Computed values

SnV6O12 (space group R-3, #148) was studied in r²SCAN+U, where its modulus of the V atomic spin moment with SO coupling equals 1.36 μB and its total spin magnetization with SOC equals 10.00 μB per formula unit.
Within r²SCAN, Hf2NbNi (space group P4/mmm) is found to have a minimum Hf–Ni interatomic distance of 2.76 Å and a minimum Hf–Nb interatomic distance of 2.98 Å.
Within r²SCAN+U, Eu2ScMoO6 (space group P2_1/c, #14) is found to have a net magnetization of 1.37 T and a Fermi-level spin polarization of 100 %.
Pb2HgCrO6 (space group P-1, #2) was studied in r²SCAN+rVV10, where its ΔE_f equals -1.5 eV per atom.
Within r²SCAN+rVV10, La6AsP5 (space group C2/m) is found to have a mean atoms-in-molecules (AIM) basin volume for La of 22.5 Å³, a mean atoms-in-molecules (AIM) basin volume for As of 34.8 Å³ and a mean atoms-in-molecules (AIM) basin volume for P of 33.2 Å³.
barium cadmium tantalate (space group P-3m1, #164) was studied in GW (G0W0 from r²SCAN), where its computed energy band gap equals 5.6 eV.
Cu2TiF8 (space group C2/m, #12) was studied in r²SCAN+U, where its 3d orbital population per Cu atom (occupied states) equals 9.1, its VBM-referenced center of mass of the occupied Cu 3d partial DOS equals -2.98 eV, its 3d orbital population per Ti atom (occupied states) equals 1.7, its VBM-referenced center of mass of the occupied Ti 3d partial DOS equals -4.46 eV, its 2p orbital population per F atom (occupied states) equals 5.6 and its VBM-referenced center of mass of the occupied F 2p partial DOS equals -3.23 eV.
Within r²SCAN + SOC, CdGa2Br6 (space group C2/c, #15) is found to have a hole-band spin splitting of 0.00 meV, a spin-splitting coefficient α_VB of 0.00 eV Å, a spin-orbit-induced spin splitting in the conduction band of 0.00 meV and a conduction-band spin-splitting constant α of 0.00 eV Å.
Within r²SCAN, SrMgZrPt2 (space group I-4m2, #119) is found to have a ⟨ε_2^inter⟩ (800–2500 nm) of 26.
Within HSE, BaSrBiMgO6 (space group F-43m, #216) is found to have a max abs(m) in O atomic spheres of 0.18 μB.
Within r²SCAN, CaVB4 (space group P6/mmm, #191) is found to have an average Bader charge of Ca of 1.19 e, an average Bader charge of V of 1.40 e and an average Bader charge of B of -0.65 e.
Within r²SCAN, TiFe6Ga (space group Cmmm, #65) is found to have a CIE 1976 lightness of 77, an a* value of 0.00, a CIELAB b* (+ yellow, − blue) of 1 and a colour coordinate C* (CIELAB) of 1.
AlPSe4 (space group I222) was studied in r²SCAN+rVV10, where its computed direct band gap equals 1.74 eV.
Ti4As3 (space group I-43d, #220) was studied in r²SCAN, where its volume-normalized absorption cross section of a small nanosphere in water (400–700 nm) equals 17 μm²/μm³ and its volume-normalized absorption cross section of a small nanosphere in water (700–1350 nm) equals 5.2 μm²/μm³.
Within r²SCAN, Ba4YRe2O12 (space group R-3m, #166) is found to have an yttrium electric field gradient (V_zz) of -0.21 ×10²¹ V/m², a quadrupole asymmetry parameter for yttrium of 0.00, a rhenium electric field gradient (V_zz) of 3.62 ×10²¹ V/m², a quadrupole asymmetry parameter for rhenium of 0.00, a magnitude of C_Q(Re) of 170 MHz and a max. NQR freq. (Re) of 51.0 MHz.
Within r²SCAN, Cu2NiS3 (space group Imm2, #44) is found to have a magnitude of C_Q(Ni) of 4.58 MHz and a max. NQR freq. (Ni) of 2.33 MHz.
Within r²SCAN+rVV10, Rb2GeP2 (space group Ibam, #72) is found to have an energy offset between the first and second valence bands of 0.49 eV.
NbFeCoIn (space group F-43m, #216) was studied in r²SCAN, where its absorptive part of the interband relative permittivity at 0.5 eV equals 49, its absorptive part of the interband relative permittivity at 0.75 eV equals 22, its absorptive part of the interband relative permittivity at 1 eV equals 23, its absorptive part of the interband relative permittivity at 1.25 eV equals 22, its absorptive part of the interband relative permittivity at 1.5 eV equals 24 and its absorptive part of the interband relative permittivity at 2 eV equals 22.
Within r²SCAN, TiSnBi (space group Fddd, #70) is found to have an absorptive part of the interband relative permittivity at 0.5 eV of 72, an absorptive part of the interband relative permittivity at 0.75 eV of 54, an absorptive part of the interband relative permittivity at 1 eV of 41, an absorptive part of the interband relative permittivity at 1.25 eV of 39, an absorptive part of the interband relative permittivity at 1.5 eV of 33 and an absorptive part of the interband relative permittivity at 2 eV of 25.
Within r²SCAN+U, Cu2Cl3 (space group Cc, #9) is found to have a ΔE_f of -0.7 eV per atom.
Within r²SCAN, TiW (space group Amm2) is found to have a plasma frequency ω_p of 4.52 eV, a root mean square (RMS) electron velocity on the Fermi surface of 3.67 ×10⁵ m/s, a product of resistivity and mean free path of 10.1 ×10⁻¹⁶ Ω m², a smallest principal plasma frequency of 4.04 eV, a plasma frequency along the direction where it is highest of 5.16 eV and a best-axis ρλ of 7.91 ×10⁻¹⁶ Ω m².
Sn4O(PO4)2 (space group P21/c) was studied in r²SCAN, where its shear modulus equals 17.5 GPa, its Young's modulus (Y) equals 40.2 GPa, its Poisson's ratio equals 0.15, its D_calc equals 4.63 g/cm³, its bulk modulus equals 17.1 GPa and its universal elastic anisotropy index equals 1.1.
Within r²SCAN, Zr2NH2 (space group P-3m1, #164) is found to have a volume per atom of 10 Å³/atom.
Within r²SCAN, Na4P2O7 (space group P2_12_12_1, #19) is found to have an average Bader charge of Na of 0.89 e, an average Bader charge of P of 3.85 e and an average Bader charge of O of -1.61 e.
TlMn3(BO3)4 (space group C2, #5) was studied in r²SCAN+U, where its minimum B–O interatomic distance equals 1.36 Å, its minimum Mn–O interatomic distance equals 1.90 Å and its minimum Tl–O interatomic distance equals 2.30 Å.
Within r²SCAN, HfNb15 (space group Pm-3m, #221) is found to have a ΔE_f of 0.0 eV per atom.
AgMn4S8 (space group F-43m) was studied in r²SCAN + SOC, where its m_L(Ag) with spins along the a direction equals 0.010 μB.
CuRhF5 (space group C2/c) was studied in r²SCAN+rVV10, where its bulk modulus K equals 36 GPa.
Within r²SCAN+rVV10, BiPdTe (space group P2_13, #198) is found to have a shear modulus of 31.5 GPa, a Young's modulus (Y) of 84.2 GPa, a Poisson's ratio of 0.34, a D_calc of 9.84 g/cm³, a bulk modulus of 85.4 GPa and a universal elastic anisotropy index of 0.14. In experiments on it, the density is 10 g/cm³ (michenerite).
Within r²SCAN, SrMgRhZn (space group R3m) is found to have a Sr 4d partial density of states at the Fermi level per eV per Sr atom of 0.47, a Rh 4d partial density of states at the Fermi level per eV per Rh atom of 0.41 and a Zn 3d partial density of states at the Fermi level per eV per Zn atom of 0.011.
NaGdTeS (space group R3m, #160) was studied in r²SCAN+rVV10, where its modulus of the Gd atomic spin moment with SO coupling equals 6.95 μB.
Pd2SbTe (space group P-6m2, #187) was studied in r²SCAN, where its ħω_p (intraband, unscreened) equals 5.53 eV, its smallest eigenvalue of the unscreened plasma frequency tensor equals 5.33 eV, its lowest plasmon energy equals 16.77 eV, its localised surface plasmon Q factor (−ε_1/ε_2) for 633 nm light equals 0.87, its solar absorptance of an opaque sample equals 29 % and its VLT (10 nm film) equals 31 %.